First-principles data

* cleavage of the AsI<sub>2</sub>–I bond in gas-phase AsI<sub>3</sub>: PBE0-D3(BJ)//ωB97X-D3(BJ) (remark: not checked against measurements) bond dissociation energy at 0 K 1.92 eV
* unimolecular gas-phase decomposition of CoH(CO) to CoH + CO: PBE0-D3(BJ)//ωB97X-D3(BJ) (remark: not checked against measurements) bond dissociation energy at 0 K 1.58 eV
* gas-phase dissociation GeMe3(SiMe3) → GeMe3 + SiMe3: ωB97M-V//ωB97X-D3(BJ) (remark: not checked against measurements) bond dissociation energy at 0 K 3.28 eV
* gas-phase dissociation FeCp(SiH3)(CO) → FeCp(SiH3) + CO: r2SCAN-D4//ωB97X-D3(BJ) (remark: not checked against measurements) bond dissociation energy at 0 K 1.81 eV
* cleavage of the MnOCl–Cl bond in gas-phase MnOCl<sub>2</sub>: ωB97M-V//ωB97X-D3(BJ) (remark: not checked against measurements; spin-contaminated) bond dissociation energy at 0 K 2.70 eV
* the gas-phase dissociation Ga(CH2Ph)Cl2 → GaCl2 + CH2Ph: PBE0-D3(BJ)//ωB97X-D3(BJ) (remark: not checked against measurements) bond dissociation energy at 0 K 2.55 eV
* gas-phase dissociation SiH3(OEt) → SiH2(OEt) + H: r2SCAN-D4//ωB97X-D3(BJ) (remark: not checked against measurements) bond dissociation energy at 0 K 3.72 eV
* cleavage of the HSO<sub>2</sub>–H bond in gas-phase SO<sub>2</sub>H<sub>2</sub>: B2GP-PLYP-D3(BJ)//ωB97X-D3(BJ) (remark: not checked against measurements) bond dissociation energy at 0 K 2.87 eV
* cleavage of the SnI<sub>3</sub>–I bond in gas-phase SnI<sub>4</sub>: r2SCAN-D4//ωB97X-D3(BJ) (remark: not checked against measurements) bond dissociation energy at 0 K 2.16 eV
* the gas-phase dissociation MoH(CO)2 → MoH(CO) + CO: ωB97M-V//ωB97X-D3(BJ) (remark: not checked against measurements) bond dissociation energy at 0 K 1.51 eV
* the gas-phase dissociation ZnEtBr → ZnBr + C2H5: PBE0-D3(BJ)//ωB97X-D3(BJ) (remark: not checked against measurements) bond dissociation energy at 0 K 2.76 eV
* gas-phase bond fission of FSO3H yielding OSFO2 + H, parent molecule: fluorosulfonic acid: B2GP-PLYP-D3(BJ)//ωB97X-D3(BJ) (remark: not checked against measurements) bond dissociation energy at 0 K 4.63 eV
* cleavage of the MoF–Cl bond in gas-phase MoFCl: r2SCAN-D4//ωB97X-D3(BJ) (remark: not checked against measurements) bond dissociation energy at 0 K 4.07 eV
* cleavage of the V(O)H<sub>2</sub>–H bond in gas-phase V(O)H<sub>3</sub>: PBE0-D3(BJ)//ωB97X-D3(BJ) (remark: not checked against measurements) bond dissociation energy at 0 K 1.95 eV
* gas-phase dissociation Ti(C5Me5) → Ti + C5Me5: PBE0-D3(BJ)//ωB97X-D3(BJ) (remark: not checked against measurements; a ground state's spin is unsure) bond dissociation energy at 0 K 3.56 eV
* gas-phase dissociation FeCp(CO) → FeCp + CO: B2GP-PLYP-D3(BJ)//ωB97X-D3(BJ) (remark: not checked against measurements; spin-contaminated; a ground state's spin is unsure) bond dissociation energy at 0 K 1.49 eV
* gas-phase dissociation ZrCp(OH)3 → Zr(OH)3 + Cp: r2SCAN-D4//ωB97X-D3(BJ) (remark: not checked against measurements) bond dissociation energy at 0 K 3.78 eV
* gas-phase dissociation IrMeCl3 → IrMeCl2 + Cl: B2GP-PLYP-D3(BJ)//ωB97X-D3(BJ) (remark: not checked against measurements) bond dissociation energy at 0 K 2.45 eV
* the gas-phase dissociation Si(SiCl3)Cl → SiCl + SiCl3: PBE0-D3(BJ)//ωB97X-D3(BJ) (remark: not checked against measurements) bond dissociation energy at 0 K 2.48 eV
* gas-phase dissociation BMe2(NH3) → BMe(NH3) + CH3: B2GP-PLYP-D3(BJ)//ωB97X-D3(BJ) (remark: not checked against measurements) bond dissociation energy at 0 K 3.66 eV
* cleavage of the CBr<sub>2</sub>–Br bond in gas-phase CBr<sub>3</sub>: B2GP-PLYP-D3(BJ)//ωB97X-D3(BJ) (remark: not checked against measurements) bond dissociation energy at 0 K 2.36 eV
* gas-phase dissociation CuCl(NCMe) → CuCl + MeCN, NCMe: acetonitrile: r2SCAN-D4//ωB97X-D3(BJ) (remark: not checked against measurements) bond dissociation energy at 0 K 2.09 eV
* cleavage of the SO<sub>2</sub>–Br bond in gas-phase SO<sub>2</sub>Br: PBE0-D3(BJ)//ωB97X-D3(BJ) (remark: not checked against measurements) bond dissociation energy at 0 K 0.32 eV
* gas-phase dissociation Te(NMe2) → Te + NMe2: PBE0-D3(BJ)//ωB97X-D3(BJ) (remark: not checked against measurements) bond dissociation energy at 0 K 1.89 eV
* gas-phase dissociation Zn(OMe)2 → Zn(OMe) + OCH3: PBE0-D3(BJ)//ωB97X-D3(BJ) (remark: not checked against measurements) bond dissociation energy at 0 K 3.30 eV
* cleavage of the RuHCl<sub>2</sub>–H bond in gas-phase RuH<sub>2</sub>Cl<sub>2</sub>: CCSD(T)//ωB97X-D3(BJ) (remark: not checked against measurements) bond dissociation energy at 0 K 2.46 eV
* unimolecular gas-phase decomposition of La(OH)<sub>2</sub> to La(OH) + OH: ωB97M-V//ωB97X-D3(BJ) (remark: not checked against measurements) bond dissociation energy at 0 K 5.12 eV
* unimolecular gas-phase decomposition of GaCl(OH) to GaCl + OH: r2SCAN-D4//ωB97X-D3(BJ) (remark: not checked against measurements) bond dissociation energy at 0 K 2.18 eV
* gas-phase dissociation InCl2(SMe) → InCl(SMe) + Cl: B2GP-PLYP-D3(BJ)//ωB97X-D3(BJ) (remark: not checked against measurements) bond dissociation energy at 0 K 3.71 eV
* unimolecular gas-phase decomposition of AlH<sub>2</sub>(OH) to AlH<sub>2</sub> + OH: B2GP-PLYP-D3(BJ)//ωB97X-D3(BJ) (remark: not checked against measurements) bond dissociation energy at 0 K 5.53 eV
* unimolecular gas-phase decomposition of FeF<sub>2</sub>(CO)<sub>4</sub> to FeF<sub>2</sub>(CO)<sub>3</sub> + CO: PBE0-D3(BJ)//ωB97X-D3(BJ) (remark: not checked against measurements; a ground state's spin is unsure) bond dissociation energy at 0 K 0.10 eV
* cleavage of the ZrCl<sub>2</sub>(NC<sub>4</sub>H<sub>8</sub>)–Cl bond in gas-phase ZrCl<sub>3</sub>(NC<sub>4</sub>H<sub>8</sub>), ligand: pyrrolidino: ωB97M-V//ωB97X-D3(BJ) (remark: not checked against measurements) bond dissociation energy at 0 K 5.01 eV